rhombohedral InScY$_2$O$_6$ (space group No. 148) was studied in LDA+U, where its electron effective mass equals 0.43 electron masses.

monoclinic InKP$_2$S$_7$ (space group No. 5) was studied in PBEsol, where its electron effective mass equals 1.29 electron masses.

Within r2SCAN, monoclinic CO$_2$ (space group No. 12) (remark: doubtful) is found to have an electron effective mass of 1.33 electron masses.

Within EV93, monoclinic W$_3$SSe$_5$ (space group No. 8) (remark: doubtful) is found to have an electron effective mass of 0.57 electron masses.

Within r2SCAN, monoclinic ordered Ba$_{0.5}$Sr$_{0.5}$In$_2$O$_4$ (space group No. 6) (at 12 GPa) is found to have an electron effective mass of 0.34 electron masses.

monoclinic ordered YTa$_{0.5}$Nb$_{0.5}$O$_4$ (space group No. 3) was studied in PBEsol, where its electron effective mass equals 2.60 electron masses.

Within TASK, rhombohedral InCaI$_3$ (space group No. 160) is found to have an electron effective mass of 0.86 electron masses.

Within HSE03, monoclinic C$_{10}$Cl$_4$N$_4$S$_4$ (space group No. 14) (remark: doubtful) is found to have an electron effective mass of 4.23 electron masses.